DFT results

AuTiZr2 (P4/mmm); EAM (force field); volume per atom 21 Å^3/atom